Simulation summary

At the PBEsol level, interstitial C at the CoAl(110)/Si-terminated 3C-SiC(111) interface (one solute atom per 0.90 nm², matched at 8:11 surface cells, rotated by 12.4°, SiC strained by 3.1% and -3.3%) (remark: the same calculation in r2SCAN missed its lab check; an idealized interface, with no sites tried inside the SiC; the host has moments that may be an artifact; the interface was relaxed in a higher electronic state; includes a transfer of charge that parted faces wouldn't have) shows a Rice-Wang change in the work of separation per solute atom (negative if embrittling) (solute on the SiC fracture surface) of -0.66 eV.
According to r²SCAN, Mn at the Mo(110)/β-Si₃N₄(0001) coincidence interface (one solute atom per 1.05 nm², matched at 15:2 surface cells, rotated by 19.5°, Si3N4 strained by 3.6% and 1.5%) (remark: this method missed its lab check; an idealized interface, with no sites tried inside the Si3N4; the fracture surfaces are metastable; includes a transfer of charge that parted faces wouldn't have) has a Rice-Wang change in the work of separation per solute atom (negative if embrittling) (solute on the Si3N4 fracture surface) of -0.93 eV and a change in the work of separation per area (solute on the Si3N4 fracture surface) of -0.14 J/m².
At the RPBE level, Mo at the (11-24)[1-100] symmetric tilt grain boundary in hcp Ru (one solute atom per 0.65 nm²) (remark: only its sign in r2SCAN was checked against measurements) shows a Rice-Wang change in the work of separation per solute atom (negative if embrittling) (solute at its most stable site on either fracture surface) of -0.10 eV.
At the PBEsol level, Si at the coincidence interface of Cu(111) with Si-terminated 3C-SiC(111) (one solute atom per 0.72 nm², matched at 13:9 surface cells, rotated by 13.9°, SiC strained by -1.4% and -1.4%) (remark: the same calculation in r2SCAN missed its lab check; an idealized interface, with no sites tried inside the SiC; the conductor would break within itself first) shows a Rice-Wang change in the work of separation per solute atom (negative if embrittling) (solute on the Cu fracture surface) of -0.13 eV.
According to RPBE, Se at the fcc Cu Σ5 (210)[001] symmetric tilt GB (one solute atom per 0.86 nm²) (remark: only its sign in r2SCAN was checked against measurements) has a Rice-Wang change in the work of separation per solute atom (negative if embrittling) (solute left where the cleavage finds it) of -1.42 eV.
According to RPBE, Co at the coincidence interface of Rh(111) with Ta-terminated WC-type TaN(0001) (one solute atom per 1.00 nm², matched at 16:13 surface cells, rotated by 13.9°, TaN strained by 1.5% and 1.5%) (remark: the same calculation in r2SCAN missed its lab check; an idealized interface, with no sites tried inside the TaN; the conductor would break within itself first) has a Rice-Wang change in the work of separation per solute atom (negative if embrittling) (solute on the Rh fracture surface) of -0.15 eV.
According to PBEsol, Cu at the Σ7 symmetric tilt GB with (321) boundary plane and [-111] rotation axis in fcc Rh (one solute atom per 0.81 nm²) (remark: only its sign in r2SCAN was checked against measurements) has a Rice-Wang change in the work of separation per solute atom (negative if embrittling) (solute at its most stable site on either fracture surface) of -0.62 eV.
According to r²SCAN, Pd at the bcc Mo Σ9 (114)[1-10] symmetric tilt GB (one solute atom per 0.84 nm²) (remark: only its sign was checked against measurements) has a Rice-Wang change in the work of separation per solute atom (negative if embrittling) (solute left where the cleavage finds it) of -0.79 eV and a change in the work of separation per area (solute left where the cleavage finds it) of -0.15 J/m².
According to r²SCAN, interstitial B at the Σ11 (113)[1-10] symmetric tilt grain boundary in fluorite CoSi₂ (one solute atom per 0.94 nm²) (remark: not checked against measurements; the host has moments that may be an artifact; the fracture surfaces are metastable) has a Rice-Wang change in the work of separation per solute atom (negative if embrittling) (solute left where the cleavage finds it) of 0.36 eV, a change in the work of separation per area (solute left where the cleavage finds it) of 0.06 J/m² and a free-surface segregation energy from an interstitial site in bulk CoSi2 (negative if bound) (solute left where the cleavage finds it) of -1.21 eV.
According to RPBE, phosphorus substituted for titanium at the (113) twin boundary in C54-structured TiSi₂ (one solute atom per 0.72 nm², with a the shortest axis and c the longest) (remark: not checked against measurements; the fracture surfaces are metastable) has a Rice-Wang change in the work of separation per solute atom (negative if embrittling) (solute at its most stable site on either fracture surface) of -2.03 eV.
At the RPBE level, S_Al at the Σ3 (111)[1-10] STGB in CsCl-type RuAl (one solute atom per 0.62 nm²) (remark: not checked against measurements; the fracture surfaces are metastable) shows a Rice-Wang change in the work of separation per solute atom (negative if embrittling) (solute at its most stable site on either fracture surface) of -2.00 eV.
According to RPBE, C at the Cu(111)/N-terminated wurtzite AlN(000-1) coincidence interface (one solute atom per 0.72 nm², matched at 13:9 surface cells, rotated by 13.9°, AlN strained by -2.2% and -2.2%) (remark: the same calculation in r2SCAN missed its lab check; an idealized interface, with no sites tried inside the AlN; the conductor would break within itself first; the fracture surfaces are metastable; includes a transfer of charge that parted faces wouldn't have) has a Rice-Wang change in the work of separation per solute atom (negative if embrittling) (solute on the AlN fracture surface) of -3.32 eV.
At the PBEsol level, Cu substituting for W at the tetragonal WSi₂(110)/Ti-terminated TiN(111) coincidence interface (one solute atom per 0.71 nm², matched at 4:9 surface cells, rotated by 0.2°, TiN strained by 1.2% and 0.4%) (remark: the same calculation in r2SCAN missed its lab check; an idealized interface, with no sites tried inside the TiN; the conductor would break within itself first) shows a Rice-Wang change in the work of separation per solute atom (negative if embrittling) (solute on the WSi2 fracture surface) of -0.80 eV.
According to r²SCAN, As substituting for Si at the coincidence interface of C54 TiSi2(001) with bcc Ta(110) (one solute atom per 1.18 nm², matched at 6:15 surface cells, rotated by 10.7°, Ta strained by 1.6% and 0.2%, with a the shortest axis and c the longest) (remark: this method missed its lab check; an idealized interface, with no sites tried inside the Ta; the conductor would break within itself first) has a Rice-Wang change in the work of separation per solute atom (negative if embrittling) (solute on the Ta fracture surface) of -0.92 eV and a change in the work of separation per area (solute on the Ta fracture surface) of -0.12 J/m².
At the RPBE level, Sb substituting for Si at the coincidence interface of tetragonal WSi2(110) with Si-terminated 3C-SiC(111) (one solute atom per 0.71 nm², matched at 4:9 surface cells, rotated by 0.2°, SiC strained by -1.7% and -2.5%) (remark: the same calculation in r2SCAN missed its lab check; an idealized interface, with no sites tried inside the SiC; includes a transfer of charge that parted faces wouldn't have) shows a Rice-Wang change in the work of separation per solute atom (negative if embrittling) (solute on the SiC fracture surface) of -2.39 eV.
At the PBEsol level, interstitial F at the (101) twin boundary in MnP-type NiSi (one solute atom per 1.01 nm²) (remark: not checked against measurements; the fracture surfaces are metastable) shows a Rice-Wang change in the work of separation per solute atom (negative if embrittling) (solute at its most stable site on either fracture surface) of -2.72 eV.
According to RPBE, C at the fcc Ir Σ5 (310)[001] symmetric tilt GB (one solute atom per 0.94 nm²) (remark: only its sign in r2SCAN was checked against measurements) has a Rice-Wang change in the work of separation per solute atom (negative if embrittling) (solute at its most stable site on either fracture surface) of -0.92 eV.
According to r²SCAN, Al at the Rh/TiN coincidence phase boundary with (111) planes facing each other and N-terminated TiN (one solute atom per 1.00 nm², matched at 16:13 surface cells, rotated by 13.9°, TiN strained by -0.4% and -0.4%) (remark: this method missed its lab check; an idealized interface, with no sites tried inside the TiN; the host has moments that may be an artifact) has a Rice-Wang change in the work of separation per solute atom (negative if embrittling) (solute on the TiN fracture surface) of 0.27 eV and a change in the work of separation per area (solute on the TiN fracture surface) of 0.04 J/m².
According to r²SCAN, O at the Ru(0001)/TiN(111) coincidence interface with N-terminated TiN (one solute atom per 1.01 nm², matched at 16:13 surface cells, rotated by 13.9°, TiN strained by 0.3% and 0.3%) (remark: this method missed its lab check; an idealized interface, with no sites tried inside the TiN) has a Rice-Wang change in the work of separation per solute atom (negative if embrittling) (solute on the Ru fracture surface) of -2.28 eV and a change in the work of separation per area (solute on the Ru fracture surface) of -0.36 J/m².
At the PBEsol level, IrAl (CsCl prototype), Σ5 (310)[001] symmetric tilt GB, Ti on Ir site (one solute atom per 0.85 nm²) (remark: not checked against measurements) shows a Rice-Wang change in the work of separation per solute atom (negative if embrittling) (solute at its most stable site on either fracture surface) of -0.79 eV.
At the rev-vdW-DF2 level, N at the coherent Cu(111)/bilayer h-BN interface (one solute atom per 0.66 nm², matched at 1:1 surface cells, rotated by 0°, BN strained by 0.7% and 0.7%) (remark: the same calculation in r2SCAN missed its lab check; an idealized interface, with no sites tried inside the BN) shows a Rice-Wang change in the work of separation per solute atom (negative if embrittling) (solute on the Cu fracture surface) of 0.18 eV.
According to RPBE, Cl substituting for Ru at the RuAl(110)/Ti-terminated TiN(111) coincidence interface (one solute atom per 1.64 nm², matched at 13:21 surface cells, rotated by 11.3°, TiN strained by 1.7% and -1.2%) (remark: the same calculation in r2SCAN missed its lab check; an idealized interface, with no sites tried inside the TiN; the conductor would break within itself first) has a Rice-Wang change in the work of separation per solute atom (negative if embrittling) (solute on the RuAl fracture surface) of -3.22 eV.
At the RPBE level, Mn at the Mo(110)/TiN(111) coincidence interface with Ti-terminated TiN (one solute atom per 0.98 nm², matched at 14:13 surface cells, rotated by 0.8°, TiN strained by 0.2% and -2.7%) (remark: the same calculation in r2SCAN missed its lab check; an idealized interface, with no sites tried inside the TiN) shows a Rice-Wang change in the work of separation per solute atom (negative if embrittling) (solute on the Mo fracture surface) of -0.37 eV.
According to RPBE, interstitial O at the coincidence interface of tetragonal MoSi₂(110) with Ti-terminated TiN(111) (one solute atom per 0.71 nm², matched at 4:9 surface cells, rotated by 0.1°, TiN strained by 0.9% and 0.6%) (remark: the same calculation in r2SCAN missed its lab check; an idealized interface, with no sites tried inside the TiN; the conductor would break within itself first) has a Rice-Wang change in the work of separation per solute atom (negative if embrittling) (solute on the MoSi2 fracture surface) of -1.01 eV.
At the r²SCAN level, B at the coincidence interface of Mo(110) with Ru(0001) (one solute atom per 1.05 nm², matched at 15:16 surface cells, rotated by 24.7°, Ru strained by 3% and 0.9%) (remark: this method missed its lab check; an idealized interface, with no sites tried inside the Ru) shows a Rice-Wang change in the work of separation per solute atom (negative if embrittling) (solute on the Mo fracture surface) of 0.25 eV and a change in the work of separation per area (solute on the Mo fracture surface) of 0.04 J/m².
At the PBEsol level, Si at the coincidence interface of Ru(0001) with β-Si3N4(0001) (one solute atom per 1.58 nm², matched at 25:3 surface cells, rotated by 30°, Si3N4 strained by 2.6% and 2.6%) (remark: the same calculation in r2SCAN missed its lab check; an idealized interface, with no sites tried inside the Si3N4; includes a transfer of charge that parted faces wouldn't have) shows a Rice-Wang change in the work of separation per solute atom (negative if embrittling) (solute on the Si3N4 fracture surface) of 1.67 eV.
At the r²SCAN level, S substituting for Al at the coincidence interface of NiAl(110) with Ru(0001) (one solute atom per 0.93 nm², matched at 8:15 surface cells, rotated by 30°, Ru strained by -0.2% and -2.2%) (remark: this method missed its lab check; an idealized interface, with no sites tried inside the Ru; the conductor would break within itself first) shows a Rice-Wang change in the work of separation per solute atom (negative if embrittling) (solute on the Ru fracture surface) of -1.77 eV and a change in the work of separation per area (solute on the Ru fracture surface) of -0.31 J/m².
According to PBEsol, aluminum at the coincidence-lattice interface between the (111) face of Cu and the (0001) face of Ti (one solute atom per 0.66 nm², matched at 4:3 surface cells, rotated by 30°, Ti strained by -0.6% and -0.6%) (remark: the same calculation in r2SCAN missed its lab check; an idealized interface, with no sites tried inside the Ti; the conductor would break within itself first) has a Rice-Wang change in the work of separation per solute atom (negative if embrittling) (solute on the Cu fracture surface) of -0.20 eV.
According to r²SCAN, Zn at the Cu/TiN coincidence phase boundary with (111) planes facing each other and Ti-terminated TiN (one solute atom per 0.66 nm², matched at 4:3 surface cells, rotated by 30°, TiN strained by -2.4% and -2.4%) (remark: this method missed its lab check; an idealized interface, with no sites tried inside the TiN; the conductor would break within itself first) has a Rice-Wang change in the work of separation per solute atom (negative if embrittling) (solute on the TiN fracture surface) of 0.17 eV and a change in the work of separation per area (solute on the TiN fracture surface) of 0.04 J/m².
At the r²SCAN level, interstitial H at the (211) twin boundary in C11b MoSi₂ (one solute atom per 0.85 nm²) (remark: not checked against measurements) shows a Rice-Wang change in the work of separation per solute atom (negative if embrittling) (solute left where the cleavage finds it) of -1.02 eV, a change in the work of separation per area (solute left where the cleavage finds it) of -0.19 J/m² and a free-surface segregation energy from an interstitial site in bulk MoSi2 (negative if bound) (solute left where the cleavage finds it) of -1.74 eV.
According to r²SCAN, sulfur at the coincidence-lattice interface between the (111) face of Ir and the (0001) face of Ti (one solute atom per 1.02 nm², matched at 16:13 surface cells, rotated by 13.9°, Ti strained by 2.7% and 2.7%) (remark: this method missed its lab check; an idealized interface, with no sites tried inside the Ti; the interface's composition is only metastable; a lower structure may exist; a lower, rearranged form isn't counted; the conductor would break within itself first) has a Rice-Wang change in the work of separation per solute atom (negative if embrittling) (solute on the Ti fracture surface) of -4.68 eV and a change in the work of separation per area (solute on the Ti fracture surface) of -0.73 J/m².
According to PBEsol, Ta_Ni at the Σ3 (112)[1-10] STGB in CsCl-type NiAl (one solute atom per 0.80 nm²) (remark: not checked against measurements) has a Rice-Wang change in the work of separation per solute atom (negative if embrittling) (solute left where the cleavage finds it) of 0.25 eV.